Simulation summary

compound & space group & case & method & result \\
\hline
MgLaPd$_2$Ge$_2$ & P-3m1 & (10-10) surface plane, 11.2 Å film & DFT-PBEsol & D(E) averaged from about 0.2 eV below to about 0.2 eV above E$_F$ 0.624 states/eV per atom \\
Ti2TaP & Cmcm & - & DFT-r2SCAN & bulk modulus K 182 GPa \\